Calculated properties

Compound; Space group; Theory; Remark; Mixing energy relative to RbSc5Te8 and RbSc5Se8 in the C2/m structure [meV atom⁻¹]
monoclinic RbSc5Te7Se; Cm; SOGGA; doubtful: it includes the strain energy of another functional's geometry; -2.511